| Crystal | Symmetry | Method | Result |
|---|---|---|---|
| BaCaSnSb₂ | Cmc2₁ | HSE06 | calculated least direct gap 0.33 eV; calculated band gap with spin-orbit coupling 0.15 eV; calculated least direct gap with spin-orbit coupling 0.15 eV |
| OsBr4 | Pbca | r2SCAN+rVV10 | calculated least direct gap 0.18 eV; calculated band gap with spin-orbit coupling 0.17 eV |